r2SCAN gives CsZnAuSe2 (Cmme, #67) (temperature: 900, carriers: electrons, doping: 19) a longitudinal elastic constant cl (input to AMSET) of 37 GPa.
strained cells' stresses (r2SCAN+rVV10) predicts that CuAu-ordered Ga0.5Al0.5As has a longitudinal elastic constant cl (input to AMSET) of 138 GPa.
strained cells' stresses (r2SCAN+rVV10) predicts that MgIn2SnAs4 (I-42m, #121) has a longitudinal elastic constant cl (input to AMSET) of 93 GPa.
strained cells' stresses (r2SCAN) predicts that germanium diselenide (GeSe2) (I-42d, #122) has a longitudinal elastic constant cl (input to AMSET) of 38 GPa.
strained cells' stresses (r2SCAN+rVV10) predicts that ordered Mg0.5Hg0.5Se (Pmn21, #31) has a longitudinal elastic constant cl (input to AMSET) of 71 GPa.
strained cells' stresses (r2SCAN+rVV10) gives Sb2AsS2 (C2/m, #12) a longitudinal elastic constant cl (input to AMSET) of 63 GPa.
strained cells' stresses (r2SCAN+rVV10) gives Tl2SiSe3 (P-1, #2) a longitudinal elastic constant cl (input to AMSET) of 33 GPa.
strained cells' stresses (r2SCAN+rVV10) predicts that ZrGeO3 (R-3) has a longitudinal elastic constant cl (input to AMSET) of 76 GPa.
strained cells' stresses (r2SCAN+rVV10) gives La2GeCl2 (R-3m, #166) (temperature: 900, bands: hse06, carriers: holes, doping: 19) a longitudinal elastic constant cl (input to AMSET) of 48 GPa.
strained cells' stresses (r2SCAN+rVV10) predicts that ottemannite tin sesquisulfide (temperature: 300, bands: hse06, carriers: electrons, doping: 19) has a longitudinal elastic constant cl (input to AMSET) of 56 GPa.
strained cells' stresses (r2SCAN) gives ternary skutterudite Ge3Ir2Se3 (R-3, #148) a longitudinal elastic constant cl (input to AMSET) of 223 GPa.
strained cells' stresses (r2SCAN+rVV10) gives AsSe2 (C2) a longitudinal elastic constant cl (input to AMSET) of 32 GPa.